Simulation summary

compound & system & theory & remark & result \\
\hline
CHCHCHCC on Mo/N-terminated β-Mo2N(001) & - & rev-vdW-DF2 & - & minimum adsorbate–surface C–Mo distance 2.12 Å; length of the longest C-C bond within the adsorbed species 1.47 Å; r(C–H) within the adsorbate 1.10 Å \\
BH2Br adsorbed on Mo(321) & - & RPBE//rev-vdW-DF2 & the same calculation in rev-vdW-DF2 missed its lab check; some starts fell apart, so it may be short-lived & E_ads (negative if bound) -2.01 eV; formation energy relative to BH3(g), HBr(g) and H2(g) -2.81 eV \\
V_O defect in the interface region of a-Al2O3 on a-InGaZn4O7 & layer: amorphous InGaZn4O7, distance from interface 2: 5.0 Å, bonded atoms: 1 Ga + 3 In + 1 Zn, Fermi level: VBM of a-InGaZn4O7, reference: O2 molecules & HISS & one site in one model; not converged with the cell's size; a lower structure may be missing; not checked against measurements & defect formation energy in charge state +2 -2.57 eV \\
Ti adatom on freestanding monolayer 2H-WS2 under 4% biaxial tensile strain & - & r2SCAN+rVV10 & - & favored charge state with the Fermi energy at the gap centre 0.00 e \\
(20-21)[1-210] STGB in hcp Ti & - & LDA + Landauer transport & the same calculation in r2SCAN missed its lab check; the boundary changed form in its last relaxation; its magnetic state is unsure & spin-up specific resistance 3.65 fΩ m²; spin-down specific resistance 3.65 fΩ m² \\
AlN(0001) fully covered by NH2 and NH3 in a 3:1 ratio, one per top Al site & reaction Ru(cymene)(chd) → Ru(cymene)* + chd (Ru(cymene)(chd) = (1,3-cyclohexadiene)(p-cymene)ruthenium), 1.00 nm² supercell & r2SCAN+rVV10 & this method missed its lab check on barriers; a lower path may exist; crowded by its periodic images; from a constrained structure, not a true saddle; the polar slab has an unscreened field & transition-state energy relative to the adsorbed state 2.99 eV \\
Mn_4/α-cristobalite SiO2(101) with 4.9 single Si–OH groups per nm² & no reaction with the surface & r2SCAN+rVV10 & this method missed its lab check; rests on an intact structure that is metastable against reacting with the surface; its magnetic state differs between methods & energy of the heaped or upright form less the flat-lying form -0.85 eV \\
the gas-phase reaction Ta(OMe)5 → TaH(OMe)4 + HCHO & - & ωB97M-V//PBE0-D3(BJ) & not checked against measurements; the saddle lies below the separated products & one-step activation enthalpy at 298 K 199.6 kJ/mol; Gibbs free energy of activation at 298 K and 1 bar (one step) 198 kJ/mol; Gibbs free energy of activation at 500 K and 1 bar (one step) 198 kJ/mol; Gibbs free energy of activation at 700 K and 1 bar (one step) 197 kJ/mol \\
Rh interstitial in a-SiO2 & charge q = 0, average of all cells & DFT (r2SCAN) & a learned potential made the glass & q_Bader(Rh) at the migration saddle 0.10 e; total spin moment at the transition state (TS) of the hop 1 Bohr magnetons; distance from Rh to its nearest atom at the transition state of migration 2.27 Å; distortion energy of the amorphous matrix at the saddle point for migration 0.73 eV \\
C dangling bond with three Si neighbors and an added H atom near the polar 4H-SiC/SiO2 interface in model 2 & d = 0.9 Å into 4H-SiC, interface 2: SiO2/C-face 4H-SiC(000-1) & HISS & one site in one model; shallow levels aren't counted; a lower structure may be missing & stable charge state across the 4H-SiC band gap 0.00 e \\
Si(100)-(2×1), with one H on each dimer atom & etch step (*Si)2(*SiH)SiF + HF(g) + H2O(g) → (*Si)2SiF2 + *SiH2 + H2O(g) (HF breaking the Si-Si dimer bond, with H2O as the proton's relay; biaxially strained by +2%), 1.23 nm² cell & r2SCAN+rVV10 & the saddle covers only part of the step & Δμ_z per cell (TS − initial surface, z pointing out of the surface) 0.46 e Å; Hirshfeld charge of the reacting F in the TS -0.16 e; Hirshfeld charge of the reacting O in the TS -0.07 e \\
bare amorphous InGaZnO4 & surface O atom (bonded to Ga, Zn and In, and to Zr of the adsorbate; 1.7 Å below the adsorbate-free surface's top heavy atom) beside intact adsorbed Zr(NMe2)4, coverage 0.86 per nm² & r2SCAN ΔSCF on r2SCAN+rVV10 geometries & its lab check passed, but had no case like this; one small patch, and a learned potential made the glass; partly dissociated, with a bond stretched by over 18% & E_B(O 1s) (adsorbate-free surface E_vac = 0, calibrated to one experimental line) 535.93 eV; O 1s BE shift from the substrate signal -0.10 eV; O 1s XPS shift due to initial-state effects, measured from the substrate's own peak 0.05 eV; O 1s core-level shift from the substrate line (final-state part only) -0.15 eV \\
Si–Si bond cleavage in the SiGe cluster model SiH(GeH3)(SiH3)-SiH3 by OH⁻ in aqueous solution & associative pathway, 3 additional explicit waters, etchant concentration 1 mol/L & PBE0-D3(BJ)/SMD//B3LYP-D4 & this method missed its lab check; in ωB97M-V/SMD it lies below a neighboring minimum, so is no barrier from that side & relative Gibbs energy of the third transition state (hydrogen transfer, 25 °C, separated reactants = 0) 49.2 kJ/mol \\
gas-phase formation of SiH2ClN(CH3)2 and SiHCl3 from SiH3N(CH3)2 and SiCl4 via ligand exchange & - & transition-state theory with Eckart tunneling on CCSD(T)//ωB97X-D3(BJ) & not checked against measurements & log₁₀ of the rate coefficient in cm³ molecule⁻¹ s⁻¹ at 100 °C in the high-pressure limit -36.0; log₁₀ of the rate coefficient in cm³ molecule⁻¹ s⁻¹ at 200 °C in the high-pressure limit -31.6; log₁₀ of the rate coefficient in cm³ molecule⁻¹ s⁻¹ at 300 °C in the high-pressure limit -28.7; log₁₀ of the rate coefficient in cm³ molecule⁻¹ s⁻¹ at 400 °C in the high-pressure limit -26.7 \\
the gas-phase dissociative electron attachment e⁻ + Ir(allyl)2 → Ir(allyl)⁻ + allyl & - & CCSD(T)//ωB97X-D3(BJ) & not checked against measurements & thermodynamic threshold (T = 0 K) 2.75 eV \\
(401)[010] symmetrical tilt grain boundary in SnO2 with the rutile structure & - & DFT (PBEsol) & not checked against measurements; a lower structure may exist & σ_GB (grain boundary energy) 1.256 J m⁻² \\